Calculated properties

When CaAuAgIn(110) (F4̄3m, No. 216) (7.3-Å-thick slab) is calculated with r2SCAN+rVV10 (remark: doubtful: it includes the strain energy of another functional's geometry), the γ_surf is 0.86 J/m2.
When YTlSeTe(112̄0) (P6̄m2, No. 187) (6.3-Å-thick slab) is calculated with PET-OMAD-S (machine-learned potential), the γ_surf is 0.57 J/m2.
We ran hybrid DFT (HSE06) on Co₄CuAl₅(101) (P4/mmm, No. 123) (11.1-Å-thick slab) (remark: doubtful: it includes the strain energy of another functional's geometry) and found that its γ_surf is 1.50 J/m2.
We ran DFT (r2SCAN) on YAuO(100) (P4/nmm, No. 129) (9.5-Å-thick slab) and found that its γ_surf is 1.06 J/m2.
We ran DFT (r2SCAN) on Nb₅WMn₄(110) (P4/mmm, No. 123) (4.3-Å-thick slab) and found that its γ_surf is 2.74 J/m2.
We ran r2SCAN+SOC on La₃Te₂S(112̄0) (P3̄m1, No. 164) (8.6-Å-thick slab) (remark: doubtful: it includes the strain energy of another functional's geometry) and found that its γ_surf is 0.82 J/m2.
We ran DFT (LDA) on the (110) surface of ScRh4 (I4/m) (12.9 Å film) (remark: doubtful: it includes the strain energy of another functional's geometry) and found that its γ_surf is 3.05 J/m2.
When Mg₃Y₃AgZn₂(101̄0) (P6̄2m, No. 189) (12.9-Å-thick slab) is calculated with DFT (LDA) (remark: doubtful: it includes the strain energy of another functional's geometry), the γ_surf is 1.55 J/m2.
We ran HISS on Hf₂TiGe₂(101) (P4/mbm, No. 127) (9.8-Å-thick slab) (remark: doubtful: it includes the strain energy of another functional's geometry) and found that its γ_surf is 2.36 J/m2.
We ran hybrid DFT (HSE06) on InAuNiSn(010) (C2/m, No. 12) (8.3-Å-thick slab) (remark: doubtful: it includes the strain energy of another functional's geometry) and found that its γ_surf is 0.99 J/m2.
We ran PBEsol+SOC on the (110) surface of MnIr4 (I4/m) (8.5 Å film) (remark: not the ground state; doubtful: it includes the strain energy of another functional's geometry) and found that its γ_surf is 3.47 J/m2.
We ran MACE-MPA-0 (machine-learned potential) on ordered Mg₁.₅Zn₄.₅Al(010) (Immm, No. 71) (9.5-Å-thick slab) and found that its γ_surf is 0.78 J/m2.
When HfZr₂Ag(110) (P4/mmm, No. 123) (4.4-Å-thick slab) is calculated with DFT (LDA) (remark: doubtful: it includes the strain energy of another functional's geometry), the γ_surf is 1.90 J/m2.
We ran MS-B86bl on V₂Pd₃(001) (Cmcm, No. 63) (8.7-Å-thick slab) (remark: doubtful: it includes the strain energy of another functional's geometry) and found that its γ_surf is 1.75 J/m2.
We ran PET-OMat-S (machine-learned potential) on AgHg₂AlS₄(100) (I4̄2m, No. 121) (14.4-Å-thick slab) and found that its γ_surf is 0.27 J/m2.
When the (110) surface of CdGeN2 (I-42d) (6.9 Å film) is calculated with vdW-DF-C09 (remark: doubtful: it includes the strain energy of another functional's geometry), the γ_surf is 1.86 J/m2.
When the (111) surface of Sc2Ir6B (Fm-3m) (18.4 Å film) is calculated with DFT (PBEsol), the γ_surf is 2.71 J/m2.
When the (100) surface of VCoPtPd (I-4m2) (3.7 Å film) is calculated with SevenNet-l3i5 (machine-learned potential), the γ_surf is 1.77 J/m2.
We ran PET-OMAD-S (machine-learned potential) on Ag₈Al(100) (I4/mmm, No. 139) (17.1-Å-thick slab) and found that its γ_surf is 1.23 J/m2.
When Ba₂CuN₂(100) (I4/mmm, No. 139) (4.0-Å-thick slab) is calculated with hybrid DFT (HSE06) (remark: doubtful: it includes the strain energy of another functional's geometry), the γ_surf is 0.51 J/m2.
When SrCa₂Te₃(101̄0) (P3̄m1, No. 164) (11.8-Å-thick slab) is calculated with DFT (r2SCAN), the γ_surf is 0.94 J/m2.
When MoFe₂Al(110) (Fm3̄m, No. 225) (4.1-Å-thick slab) is calculated with DFT (LDA) (remark: not the ground state; doubtful: it includes the strain energy of another functional's geometry), the γ_surf is 2.75 J/m2.
When the (100) surface of AlBN2 (P-4m2) (12.6 Å film) is calculated with hybrid DFT (HSE06), the γ_surf is 1.92 J/m2.
We ran WC on VGeO₄(110) (I4₁md, No. 109) (4.4-Å-thick slab) (remark: doubtful: it includes the strain energy of another functional's geometry) and found that its γ_surf is 1.04 J/m2.
When the (100) surface of Mg2LaZn4 (I4/mmm) (10.4 Å film) is calculated with PBEsol+D3(BJ) (remark: doubtful: it includes the strain energy of another functional's geometry), the γ_surf is 1.55 J/m2.
When the (010) surface of KAs2 (C2/m) (10.9 Å film) is calculated with TM (remark: doubtful: it includes the strain energy of another functional's geometry), the γ_surf is 0.50 J/m2.
We ran SevenNet-0 (machine-learned potential) on the (010) surface of Ir3Zn2Ga (Cmmm) (19.1 Å film) and found that its γ_surf is 1.65 J/m2.
When Pt₄Cu₃Al(100) (C2/m, No. 12) (9.9-Å-thick slab) is calculated with DFT (r2SCAN), the γ_surf is 1.96 J/m2.
We ran PET-OMat-S (machine-learned potential) on ordered In₀.₂₅Al₀.₇₅As(112̄0) (P3m1, No. 156) (4.1-Å-thick slab) and found that its γ_surf is 0.48 J/m2.
We ran HSEsol on the (100) surface of SrTiNiAs2 (I-4m2) (5.9 Å film) (remark: doubtful: it includes the strain energy of another functional's geometry) and found that its γ_surf is 1.36 J/m2.
We ran WC on SrAgCu₂Sb₂(101̄0) (P3̄m1, No. 164) (3.8-Å-thick slab) (remark: doubtful: it includes the strain energy of another functional's geometry) and found that its γ_surf is 1.02 J/m2.
We ran r2SCAN+SOC on BaAuGa(001) (P2₁3, No. 198) (10.4-Å-thick slab) (remark: doubtful: it includes the strain energy of another functional's geometry) and found that its γ_surf is 0.79 J/m2.